Calculated properties

Q: What does harmonic transition-state theory on rev-vdW-DF2 give for the elementary step CH₃CH(CH₃)OH* → CH₃CH(CH₃)O* + H* on CO-covered Ru(0001) with 9.8 preadsorbed CO per nm² (1.02 nm² cell) (remark: this method missed its lab check on clean surfaces' barriers; the barrier may be too high, as the path starts above the reactants' lowest state; any barrier to entering the layer is left out; may be too fast, as any rise to the separated fragments isn't counted)?
A: The log10 of the reaction probability per collision from the gas (300 °C, if the layer doesn't block it) is -3.9.

Q: What does harmonic transition-state theory on r²SCAN+rVV10//rev-vdW-DF2 give for the reaction CH3CH2OH* → CH3CH2O* + H* on Rh(111) precovered with 1.3 hfac per nm² (1.57 nm² cell, hfac: hexafluoroacetylacetonate) (remark: the same calculation in rev-vdW-DF2 missed its lab check on clean surfaces' barriers; any barrier to entering the layer is left out; the slab's lower magnetic state isn't used)?
A: The log10 of the reaction probability per collision from the gas (300 °C, if the layer doesn't block it) is -0.6.

Task: estimate the harmonic transition-state theory on rev-vdW-DF2 result for the reaction Mo(CH2CHCH2)4* → Mo(CH2CHCH2)3* + CH2CHCH2* on Mo(110) precovered with 2.9 CH2CHCH2 per nm² (1.75 nm² cell) (remark: this method missed its lab check on clean surfaces' barriers; the layer rearranges into a higher form than its reference, and a lower one may exist; the search may have missed a lower arrangement of the layer; any barrier to entering the layer is left out; no saddle, and the path may rise further; may be too fast, as any rise to the separated fragments isn't counted).
Answer: log10 of the reaction probability per collision from the gas (300 °C, if the layer doesn't block it) 0.0

Q: What does harmonic transition-state theory on RPBE//rev-vdW-DF2 give for Si₃H₈* → SiH₃SiHSiH₃* + H* on the Si-terminated NiSi₂(111) surface with 7.8 CO/nm² preadsorbed (1.15 nm² cell) (remark: the layer has a lower arrangement that the search missed; counts from the reactant's rearranged layer; the top may be too high, as its layer is in a higher form than the reactant's; the layer is metastable)?
A: The log10 of the reaction probability per collision from the gas (300 °C, if the layer doesn't block it) is -19.7.

Q: What does harmonic transition-state theory on rev-vdW-DF2 give for the reaction SiH3CH3* → SiH2CH3* + H* on Si-terminated PtSi(011) (axes b < a < c) precovered with 5.1 F per nm² (1.58 nm² cell) (remark: this method missed its lab check on clean surfaces' barriers; any barrier to entering the layer is left out)?
A: The log10 of the reaction probability per collision from the gas (300 °C, if the layer doesn't block it) is -3.7.

Q: What does harmonic transition-state theory on optB88-vdW//rev-vdW-DF2 give for the reaction SiH2I2* → SiHI2* + H* on Si-terminated C54-TiSi2(111) precovered with 8.8 Br per nm² (1.36 nm² cell) (remark: the same calculation in rev-vdW-DF2 missed its lab check on clean surfaces' barriers; the layer has a lower arrangement that the search missed; the barrier may be too high, as the path starts above the reactants' lowest state; the surface itself rearranges; counts from the reactant's rearranged layer; the top may be too high, as its layer is in a higher form than the reactant's; the search may have missed a lower arrangement of the layer; may include a further rebuilding of the surface; the layer is metastable)?
A: The log10 of the reaction probability per collision from the gas (300 °C, if the layer doesn't block it) is -17.7.

Task: estimate the harmonic transition-state theory on rev-vdW-DF2 result for the Ir(hfac)(CO)₂* → Ir(CF₃C(O)CC(CF₃)O)(CO)₂* + H* step on an iridium(211) surface precovered with 7.7 CO per nm² (1.82 nm² cell, hfac: hexafluoroacetylacetonate) (remark: this method missed its lab check on clean surfaces' barriers; may be too fast, as any rise to the separated fragments isn't counted).
Answer: log10 of the reaction probability per collision from the gas (300 °C, if the layer doesn't block it) -6.6

Q: What does harmonic transition-state theory on RPBE//rev-vdW-DF2 give for RuH₂(PF₃)₄* → RuH(PF₃)₄* + H* on the Al-terminated RuAl(100) surface with 2.5 CH₃/nm² preadsorbed (1.61 nm² cell) (remark: any barrier to entering the layer is left out; only an estimate, as no saddle converged; may be too fast, as any rise to the separated fragments isn't counted)?
A: The log10 of the reaction probability per collision from the gas (300 °C, if the layer doesn't block it) is -13.6.

Q: What does harmonic transition-state theory on RPBE//rev-vdW-DF2 give for MoO₂Br₂* → MoO₂Br* + Br* on the Si-terminated tetragonal MoSi₂(112) surface with 6.5 CH₃/nm² preadsorbed (1.24 nm² cell) (remark: the layer has a lower arrangement that the search missed; the saddle has no imaginary mode on a rigid slab; the surface itself rearranges; the layer rearranges into a higher form than its reference, and a lower one may exist; may include a further rebuilding of the surface; may be too fast, as any rise to the separated fragments isn't counted)?
A: The log10 of the reaction probability per collision from the gas (300 °C, if the layer doesn't block it) is -21.5.

Q: What does harmonic transition-state theory on optB88-vdW//rev-vdW-DF2 give for the reaction RuCl2(CO)3* → RuCl2(CO)2* + CO* on Ru/Si-terminated CsCl-type RuSi(110) precovered with 5.1 Cl per nm² (0.97 nm² cell) (remark: the same calculation in rev-vdW-DF2 missed its lab check on clean surfaces' barriers; the saddle has no imaginary mode on a rigid slab; the layer rearranges into a higher form than its reference, and a lower one may exist; may be too fast, as any rise to the separated fragments isn't counted)?
A: The log10 of the reaction probability per collision from the gas (300 °C, if the layer doesn't block it) is 0.0.

Task: estimate the harmonic transition-state theory on RPBE//rev-vdW-DF2 result for WCl₅* → WCl₄* + Cl* on H-precovered, Si-terminated tetragonal WSi₂(112) (7.2 H/nm²) (1.24 nm² cell) (remark: the surface itself rearranges; the layer rearranges into a higher form than its reference, and a lower one may exist; may be too fast, as any rise to the separated fragments isn't counted).
Answer: log10 of the reaction probability per collision from the gas (300 °C, if the layer doesn't block it) -11.9

Task: estimate the harmonic transition-state theory on optB88-vdW//rev-vdW-DF2 result for the reaction Ni(tmeda)Cl2* → Ni(CH3N(CH3)CH2CHN(CH3)CH3)Cl2* + H* on Al/Ni-terminated NiAl(110) precovered with 21.9 Ni per nm² (1.64 nm² cell, tmeda: tetramethylethylenediamine) (remark: the same calculation in rev-vdW-DF2 missed its lab check on clean surfaces' barriers; the barrier may be too low, as DFT didn't follow the whole path; may be too fast, as any rise to the separated fragments isn't counted).
Answer: log10 of the reaction probability per collision from the gas (300 °C) 0.0

Task: estimate the harmonic transition-state theory on r²SCAN+rVV10//rev-vdW-DF2 result for the dissociation of adsorbed AlH(CH₃)₂ into adsorbed Al(CH₃)₂ and H on Al/Co-terminated CoAl(110) with 14.3 preadsorbed Al atoms per nm² (0.91 nm² cell) (remark: the same calculation in rev-vdW-DF2 missed its lab check on clean surfaces' barriers; the slab's lower magnetic state isn't used).
Answer: log10 of the reaction probability per collision from the gas (300 °C) 0.0

Task: estimate the harmonic transition-state theory on RPBE//rev-vdW-DF2 result for the reaction HCl* → Cl* + H* on Si-terminated IrSi(011) (axes b < a < c) precovered with 5.1 OH per nm² (1.57 nm² cell) (remark: any barrier to entering the layer is left out).
Answer: log10 of the reaction probability per collision from the gas (300 °C, if the layer doesn't block it) -5.0

Task: estimate the harmonic transition-state theory on RPBE//rev-vdW-DF2 result for the reaction SiH2Br2* → SiHBr2* + H* on Sc/Si-terminated ScSi(010) (axes c < a < b) (remark: it probably has a faster way to split; further bonds break past the saddle).
Answer: log10 of the reaction probability per collision from the gas (300 °C) 0.0

Task: estimate the harmonic transition-state theory on rev-vdW-DF2 result for the reaction Al(CH3CH(CH2)CH3)3* → Al(CH3CH(CH2)CH3)2* + CH3CH(CH2)CH3* on Al/Sc-terminated Al3Sc(111) precovered with 2.5 (Cp) per nm² (2.03 nm² cell) (remark: this method missed its lab check on clean surfaces' barriers; the surface itself rearranges; any barrier to entering the layer is left out; may be too fast, as any rise to the separated fragments isn't counted).
Answer: log10 of the reaction probability per collision from the gas (300 °C, if the layer doesn't block it) -6.4